Computed values

melt-quenched amorphous InGaZnO4 (quench rate 270 K/ps), Zn atom (bonded to 4 O at 1.93 to 2.12 Å), defect-free, melt-quenched sample 1 by r2SCAN meta-GGA (remark: such values missed their lab check; a learned potential made the glass) → ⁶⁷Zn quadrupolar coupling constant C_Q 21.2 MHz, quadrupolar asymmetry 0.50